Simulation summary

r2SCAN meta-GGA predicts that CaHgF5 (space group C2/c) has an electron density-of-states effective mass of 8.2 m₀, a CB effective density of states at 300 K of 5.9e+20 cm⁻³, an energy offset of the next same-spin conduction band of 0.00 eV, a valence-band hole effective mass of 3.6 m₀, a density of states effective mass of holes of 7.6 m₀ and an effective density of states for holes at T = 300 K of 5.2e+20 cm⁻³. r2SCAN meta-GGA gives Ca<sub>2</sub>Rh<sub>3</sub>O<sub>8</sub> (space group C2/m) an electron density-of-states effective mass of 10 m₀, a CB effective density of states at 300 K of 8e+20 cm⁻³, an energy offset of the next same-spin conduction band of 0.01 eV, a valence-band hole effective mass of 4.1 m₀, a density of states effective mass of holes of 6.1 m₀ and an effective density of states for holes at T = 300 K of 3.8e+20 cm⁻³. r²SCAN+rVV10 predicts that C<sub>13</sub>H<sub>12</sub>ClN<sub>3</sub>O<sub>3</sub>S (space group P-1) has an electron density-of-states effective mass of 7.1 m₀, a CB effective density of states at 300 K of 4.7e+20 cm⁻³, an energy separation to the next conduction band of 0.08 eV, a valence-band hole effective mass of 34 m₀, a density of states effective mass of holes of 16 m₀ and an effective density of states for holes at T = 300 K of 1.6e+21 cm⁻³. r²SCAN+rVV10 predicts that K<sub>2</sub>AuP (space group Cmcm) has an electron density-of-states effective mass of 0.40 m₀, a CB effective density of states at 300 K of 6.4e+18 cm⁻³, an energy separation to the next conduction band of 0.66 eV, a valence-band hole effective mass of 2.4 m₀, a density of states effective mass of holes of 3.0 m₀ and an effective density of states for holes at T = 300 K of 1.3e+20 cm⁻³. r²SCAN+rVV10 predicts that KGdTeSe (space group R3m) has an electron density-of-states effective mass of 1.2 m₀, a CB effective density of states at 300 K of 3.2e+19 cm⁻³, an energy offset of the next same-spin conduction band of 0.21 eV, a valence-band hole effective mass of 0.71 m₀, a density of states effective mass of holes of 1.3 m₀ and an effective density of states for holes at T = 300 K of 3.8e+19 cm⁻³. r²SCAN+U+rVV10 predicts that CdCl2-type NiCl2 (space group R-3m) has an electron density-of-states effective mass of 18 m₀, a CB effective density of states at 300 K of 2e+21 cm⁻³, an energy offset of the next same-spin conduction band of 0.11 eV, a valence-band hole effective mass of 2.5 m₀, a density of states effective mass of holes of 5.4 m₀ and an effective density of states for holes at T = 300 K of 3.2e+20 cm⁻³. r2SCAN meta-GGA gives zircon-type LaPO<sub>4</sub> an electron density-of-states effective mass of 11 m₀, a CB effective density of states at 300 K of 8.5e+20 cm⁻³, an energy separation to the next conduction band of 0.00 eV, a valence-band hole effective mass of 3.7 m₀, a density of states effective mass of holes of 5.8 m₀ and an effective density of states for holes at T = 300 K of 3.5e+20 cm⁻³. r²SCAN+rVV10 predicts that YInTeS (space group R3m) has an electron density-of-states effective mass of 5.8 m₀, a CB effective density of states at 300 K of 3.5e+20 cm⁻³, an energy separation to the next conduction band of 0.17 eV, a valence-band hole effective mass of 0.30 m₀, a density of states effective mass of holes of 0.33 m₀ and an effective density of states for holes at T = 300 K of 4.7e+18 cm⁻³. r²SCAN+U gives weberite-type Ag<sub>2</sub>MgCrF<sub>7</sub> an electron density-of-states effective mass of 0.63 m₀, a CB effective density of states at 300 K of 1.2e+19 cm⁻³, an energy offset of the next same-spin conduction band of 1.21 eV, a valence-band hole effective mass of 11 m₀, a density of states effective mass of holes of 14 m₀ and an effective density of states for holes at T = 300 K of 1.3e+21 cm⁻³. r²SCAN+rVV10 predicts that Pr2Br5 (space group P21/m) has an electron density-of-states effective mass of 2.4 m₀, a CB effective density of states at 300 K of 9.4e+19 cm⁻³, an energy offset of the next same-spin conduction band of 0.01 eV, a valence-band hole effective mass of 11 m₀, a density of states effective mass of holes of 9.1 m₀ and an effective density of states for holes at T = 300 K of 6.9e+20 cm⁻³. r2SCAN meta-GGA gives InPS<sub>4</sub> (space group I-4) an electron density-of-states effective mass of 0.63 m₀, a CB effective density of states at 300 K of 1.3e+19 cm⁻³, an energy separation to the next conduction band of 0.34 eV, a valence-band hole effective mass of 1.1 m₀, a density of states effective mass of holes of 1.7 m₀ and an effective density of states for holes at T = 300 K of 5.3e+19 cm⁻³. r²SCAN+rVV10 predicts that RbKCdBr<sub>4</sub> (space group P2<sub>1</sub>/m) has an electron density-of-states effective mass of 0.43 m₀, a CB effective density of states at 300 K of 7.1e+18 cm⁻³, an energy separation to the next conduction band of 0.98 eV, a valence-band hole effective mass of 1.2 m₀, a density of states effective mass of holes of 3.6 m₀ and an effective density of states for holes at T = 300 K of 1.7e+20 cm⁻³.